The etch step (*CH2)(*O)2SiF + H(g) → (*CH2)(*O)SiHF + *O• (H• breaking the Si-O back bond, from the Si side; CH2 in place of one of the site's O neighbours) on single-silanol-terminated (101) surface of α-cristobalite SiO2 with a hydroxyl density of 4.9 nm⁻² (1.63 nm² surface cell) was studied in r²SCAN+rVV10 (remark: the saddle may be that of another motion), where its Si-H distance at the transition state (a bond that the reaction forms) equals 1.48 Å and its Si-O distance at the transition state (a bond that the reaction breaks) equals 3.02 Å.